Computed values

ordered MgTe0.25Se0.75 (space group Pm-3m) | SCAN | calculated band-gap energy 1.83 eV